Calculated properties

Calculations on the reaction EtCpH* → (EtCp)* + H* on Ni/Si-terminated NiSi(010) (axes b < a < c) (EtCpH: 1-ethylcyclopentadiene) with optB88-vdW//rev-vdW-DF2 (remark: not checked against measurements) yield a reaction energy (each species adsorbed separately) of 0.07 eV.
Calculations on an O atom (bonded to 2 In and 2 Zn; 3.06 Å from the defect) at an O vacancy holding one H (charge -1; as H on metal; the missing O was bonded to 2 In and 1 Zn; nearest metals In at 1.7 Å, In at 2.1 Å, Zn at 2.1 Å, In at 3.4 Å and In at 3.5 Å) in a-InGaZnO (In:Ga:Zn = 4:2:3) with r2SCAN (remark: such values missed their lab check; a learned potential made the glass; metals trap two of the electrons, and in HSE06 such forms are almost never as stable as charge +1) yield a quadrupole coupling C_Q of ¹⁷O of 1.85 MHz and a field-gradient asymmetry η of 0.61.
Calculations on the aqueous cleavage of the Ge-O bond of GeCl3-OGeH3 (a cluster model of GeO2) by HF (3 further explicit waters, etchant at 1 mol/L, associative path) with ωB97M-V/SMD//B3LYP-D4 (remark: this method missed its lab check) yield a Gibbs energy of the product complex relative to the separated reactants (25 °C) of 15.6 kJ/mol.
Calculations on rock salt ZnO with uncompensated vacancies on 2.08% of the O sites (stress-free, Zn48O47 cell) with r²SCAN+rVV10 yield a mean Bader charge of Zn of 1.31 e and a mean Bader charge of O of -1.33 e.